DFT results

| formula | space group | system | theory | density of electronic states g(E) within roughly 0.4 eV on either side of the Fermi level [states/eV per atom] |
|---|---|---|---|---|
| TaNbMn$_2$Fe$_2$ | Pmma | SL with (m, n) = (2, 2) | DFT-r2SCAN | 1.335 |
| MnFe | Cmcm | - | vdW-DF2 | 1.395 |